According to ωB97M-V//ωB97X-D3(BJ), the gas-phase abstraction Ru(cymene)(chd) + CH3 → Ru(cyclo[CH2CHCHCHCHCH])(cymene) + CH4 (chd: 1,3-cyclohexadiene, cymene: p-cymene) (remark: this method missed its lab check on transition metals' reaction enthalpies) has an enthalpy change of the reaction at 298 K of -83.6 kJ mol⁻¹, a molar Gibbs energy change on reaction at 100 °C and a pressure of 1 bar of -86.0 kJ mol⁻¹, a molar Gibbs energy change on reaction at 200 °C and a pressure of 1 bar of -86.3 kJ mol⁻¹, a molar Gibbs energy change on reaction at 300 °C and a pressure of 1 bar of -86.4 kJ mol⁻¹ and a molar Gibbs energy change on reaction at 400 °C and a pressure of 1 bar of -86.5 kJ mol⁻¹.

At the DFT (r2SCAN) level, a pair made of Cl on the C site and antisite Si on the C sublattice in 4H-carborundum (4H polytype, charge +2, Cs symmetry, local vibrational mode: the 2nd highest of 2, in a phonon gap) (remark: its lab check passed, but had no case like this) shows an isotopic shift Δν in the harmonic approximation (³⁰Si relative to ²⁸Si at the Si atom of the defect) of -10.2 cm⁻¹.